First-principles data

Ti4AgN2 [Cmcm] was studied in r²SCAN, where its colour CIELAB (L*) equals 77, its colour CIELAB (a*) equals 2, its colour CIELAB (b*) equals 2 and its colour CIELAB (C*) equals 3.
trigonal Ag1 Br8 Mn2 Tl1 [P3̄, trigonal] was studied in r2SCAN+U+rVV10, where its magnetisation equals 0.26 T and its spin polarisation at Fermi level equals 100 %.